At the PBEsol level, lanthanum aluminum germanide (LaAlGe) (I4_1md, no. 109) shows a D(E) averaged from about 0.2 eV below to about 0.2 eV above EF of 0.189 states/eV per atom, a Voigt–Reuss–Hill shear modulus of 52.63 GPa, a Young's modulus (Voigt–Reuss–Hill average) of 129.2 GPa, an elastic stiffness constant C11 of 114.7 GPa, an elastic stiffness constant C12 of 55.45 GPa and an elastic stiffness constant C13 of 51.84 GPa.
At the SevenNet-l3i5 (machine-learned potential) level, NiCo2SiGe (P-6m2, no. 187) ((0001) in-plane biaxial strain of -3%) shows an energy relative to the unstrained structure of 18.91 meV/atom and a ⟨σ∥⟩ (tension positive) of -8.561 GPa.
At the MACE-MPA-0 (machine-learned potential) level, ordered Cd0.2Zn0.8S (R3m, no. 160) ((10-10) in-plane biaxial strain of +1.2%) shows a V/N of 22 Å^3/atom.
At the PBE level, BaCaTi2O6 (P4mm, no. 99) (+3% biaxial strain in (001), no Poisson relaxation) (remark: doubtful) shows an electron band mass of 0.79 m_e.